- amorphous Ga-Zn-O with Ga:Zn = 1:5, Zn atom (bonded to 4 O; 2.46 Å from the defect) at interstitial H (charge +1; as a hydroxyl; nearest metals Zn at 2.5 Å, Zn at 2.5 Å, Ga at 2.7 Å, Zn at 2.9 Å and Zn at 3.3 Å): r²SCAN (remark: not checked against measurements; a learned potential made the glass; without the cell's charged background, about 0.2 eV higher per unit of positive charge; with the core hole its sign may differ) initial-state Zn 1s core-level binding energy shift relative to the Zn average in the defect-free film 0.50 eV, defect-induced initial-state shift in the Zn 1s binding energy of the same atom 0.33 eV
- amorphous In-Zn-O with In:Zn = 1:2, Zn atom (bonded to 4 O; to 5 O without the defect; 2.65 Å from the defect) at interstitial H (charge -1; as a hydroxyl; nearest metals Zn at 2.5 Å, Zn at 2.6 Å, Zn at 2.6 Å, In at 2.7 Å and In at 2.7 Å): r²SCAN (remark: not checked against measurements; a learned potential made the glass; it may ionize in a larger cell; metals trap two of the electrons, and in HSE06 such forms are almost never as stable as charge +1; includes a lasting rearrangement of the glass; without the cell's charged background, about 0.2 eV higher per unit of positive charge; with the core hole its sign may differ) initial-state Zn 1s core-level binding energy shift relative to the Zn average in the defect-free film 0.47 eV, defect-induced initial-state shift in the Zn 1s binding energy of the same atom 0.51 eV